## AlNi in No. 221, Mg atom occupying a Ni lattice site (Mg_{Ni})
RPBE + defect scattering theory results
remark: not checked against measurements
dilute-limit defect resistivity per at.%: 2.85 μΩ cm per at.%

## interstitial O in amorphous In-Zn-O with an In/Zn atomic ratio of 5/1, at a site where it rests at charge 0 as a peroxide ion, with O bonded to In at 2.11 Å, In at 2.27 Å, and O bonded to Zn at 2.15 Å, In at 2.23 Å, In at 2.23 Å, Fermi level at the conduction band minimum, against ½O2
r2SCAN results
remark: a learned potential made the glass; not checked against measurements, and a related check on crystals missed; one site in one model
formation energy at charge 0: 0.38 eV
formation energy at charge -2: -0.12 eV